GGA-PBE predicts that TaGaCGe (space group P3m1) has a near-Fermi-level density of states (DOS, window half-width ≈ 0.2 eV) of 0.422 states/eV per atom.
GGA-PBE predicts that B1 InN (under uniaxial strain of +1.6% in the [001] direction, other dimensions fixed) (remark: doubtful) has a near-Fermi-level density of states (DOS, window half-width ≈ 0.2 eV) of 0.022 states/eV per atom.
GGA-PBEsol predicts that Y<sub>2</sub>CuO<sub>4</sub> (yttrium copper oxide) (space group I4/mmm) has a near-Fermi-level density of states (DOS, window half-width ≈ 0.2 eV) of 0.097 states/eV per atom.
GGA-PBE gives the Ti-Co-Mo-Al compound TiCoMoAl (space group F-43m) a near-Fermi-level density of states (DOS, window half-width ≈ 0.2 eV) of 1.094 states/eV per atom, a spin polarization near the Fermi level of -11.20 %, a largest on-site spin moment of 1.367 μ_B, an isotropically averaged Drude plasma energy of 3.947 eV and a bulk resistivity × MFP, directional mean of 9.551 10⁻¹⁶ Ω m².